MACE-MPA-0 (machine-learned potential) run on Ti2Ge [I4/mmm, no. 139] finished: E_f = -0.62 eV per atom
RPA@r2SCAN run on RbTlSe [R3m] finished: E_f = -0.82 eV per atom
PET-OMAD-S (machine-learned potential) run on HfZr2SiC4 [P3m1, no. 156] finished: E_f = -0.07 eV per atom
AM05 run on BaSr2In4O9 [R32, no. 155] (remark: doubtful: it includes the strain energy of another functional's geometry) finished: E_f = -1.98 eV per atom
DFT-HSE06 run on La2GaNiB2N2 [P-4m2, no. 115] finished: E_f = -0.92 eV per atom
DFT-HSE06 run on Hg3Zn3S2Te4 [P3m1, no. 156] finished: E_f = -0.41 eV per atom
rMS-RPBEl run on MoRh2Zn [P4/mmm, no. 123] finished: E_f = -0.32 eV per atom
DFT-HSE06 run on InGaAl2SbAs3 [Cm, no. 8] finished: E_f = -0.11 eV per atom
PBEsol+D3 run on Ba3GeO [Pm-3m, no. 221] finished: E_f = -1.36 eV per atom
N12 run on SnZn3Se2Te2 [R3m] (remark: doubtful: it includes the strain energy of another functional's geometry) finished: E_f = -0.28 eV per atom
PET-MAD-S 1.6 (machine-learned potential) run on IrPd3 [I4/mmm, no. 139] finished: E_f = 0.13 eV per atom
r2SCAN+rVV10 run on Mo3Se2Te4 [P3m1, no. 156] finished: E_f = -0.42 eV per atom
PET-OMAD-S (machine-learned potential) run on YWN3 [Ama2, no. 40] finished: E_f = -1.10 eV per atom
SevenNet-0 (machine-learned potential) run on TaNi5 [F-43m, no. 216] finished: E_f = -0.20 eV per atom
DFT-r2SCAN run on K3AgCl4 [Cmmm, no. 65] finished: E_f = -1.81 eV per atom
rSCAN run on Ag2InBS4 [I-4, no. 82] (remark: doubtful: it includes the strain energy of another functional's geometry) finished: E_f = -0.46 eV per atom